{"formula": "elementary step HCOOH* → HCO* + OH* over Mo(110) in the presence of 10.7 preadsorbed CO species per nm²", "case": "1.12 nm² surface supercell", "xc": "RPBE//rev-vdW-DF2", "remark": "the barrier may be too high, as the path starts above the reactants' lowest state", "reverse activation barrier from the separately adsorbed products [eV]": 1.51, "energy of the transition state less that on the clean surface, both relative to the gas [eV]": 2.42}
{"formula": "HCOOH* decomposition into HCO* and OH* on the Ru(0001) surface carrying 1.9 chd per nm²", "case": "1.59 nm² cell, chd: 1,3-cyclohexadiene", "xc": "RPBE//rev-vdW-DF2", "remark": "an adsorbed state may be short-lived", "reverse activation barrier from the separately adsorbed products [eV]": 0.84}
{"formula": "surface reaction BH3(ads) + F(ads) → BH2(ads) + HF(ads) on Rh(111) bearing 11.9 preadsorbed F per nm²", "case": "1.01 nm² surface supercell", "xc": "optB88-vdW//rev-vdW-DF2", "remark": "the same calculation in rev-vdW-DF2 missed its lab check on clean surfaces' barriers; an adsorbed state may be short-lived; only an estimate, as no saddle converged", "reverse activation barrier from the separately adsorbed products [eV]": 2.61}
{"formula": "Si3H8* → SiH3SiH2* + SiH3* on Si-terminated CoSi2(111) with 3.6 CO nm⁻² preadsorbed", "case": "1.12 nm² surface supercell", "xc": "r²SCAN+rVV10//rev-vdW-DF2", "remark": "the same calculation in rev-vdW-DF2 missed its lab check on clean surfaces' barriers; an adsorbed state may be short-lived", "reverse activation barrier from the separately adsorbed products [eV]": 2.09}
{"formula": "reaction Si3H8* → SiH3SiH2* + SiH3* on Ni-terminated δ-Ni2Si(100) (axes b < a < c) precovered with 5.7 Cl per nm²", "case": "1.05 nm² surface supercell", "xc": "optB88-vdW//rev-vdW-DF2", "remark": "the same calculation in rev-vdW-DF2 missed its lab check on clean surfaces' barriers; the layer rearranges into a higher form than its reference, and a lower one may exist; an adsorbate has partly split; only an estimate, as no saddle converged", "reverse activation barrier from the separately adsorbed products [eV]": 2.23}
{"formula": "the reaction SiH3Cl* → SiH3* + Cl* on Si-terminated NbSi2(10-12) precovered with 13.7 Si per nm²", "case": "1.53 nm² cell", "xc": "optB88-vdW//rev-vdW-DF2", "remark": "the same calculation in rev-vdW-DF2 missed its lab check on clean surfaces' barriers; the surface itself rearranges; the layer has a lower arrangement that the search missed", "reverse activation barrier from the separately adsorbed products [eV]": 1.66}
{"formula": "the reaction SiH3CH3* → CH3* + SiH3* on Si-terminated tetragonal WSi2(112) precovered with 14.5 Si per nm²", "case": "1.24 nm² cell", "xc": "RPBE//rev-vdW-DF2", "remark": "the surface itself rearranges; an adsorbed state may be short-lived; the layer rearranges into a lower form than its reference; the search may have missed a lower arrangement of the layer", "reverse activation barrier from the separately adsorbed products [eV]": 3.26}
{"formula": "elementary step CoCl2* → CoCl* + Cl* on CoSi(100) (Co/Si termination, Si precoverage 13.7 nm⁻²)", "case": "1.17 nm² surface supercell", "xc": "r²SCAN+rVV10//rev-vdW-DF2", "remark": "the same calculation in rev-vdW-DF2 missed its lab check on clean surfaces' barriers; the surface itself rearranges; the layer rearranges into a higher form than its reference, and a lower one may exist; the saddle has no imaginary mode on a rigid slab; the slab's lower magnetic state isn't used", "reverse activation barrier from the separately adsorbed products [eV]": 0.96}
{"formula": "the reaction AlCl2* → AlCl* + Cl* on Al/Co-terminated CoAl(110) precovered with 5.5 P per nm²", "case": "0.91 nm² cell", "xc": "optB88-vdW//rev-vdW-DF2", "remark": "the same calculation in rev-vdW-DF2 missed its lab check on clean surfaces' barriers; the saddle has no imaginary mode on a rigid slab; the surface itself rearranges", "reverse activation barrier from the separately adsorbed products [eV]": 0.16, "energy of the transition state less that on the clean surface, both relative to the gas [eV]": 0.81}